When a two-dimensional structure of NiAsS3 (on the lattice of NiPS3) is calculated with PBEsol, the N(E) within ~0.2 eV of EF is 0.708 states/eV per atom, the electron spin polarization in an energy window around EF is 25.80 % and the maximum spin magnetic moment on a single atom is 0.414 μ_B.
We ran revTPSS on TiMo (space group #166) and found that its N(E) within ~0.2 eV of EF is 1.235 states/eV per atom and its average electron speed at the Fermi level is 4.130 10⁵ m/s.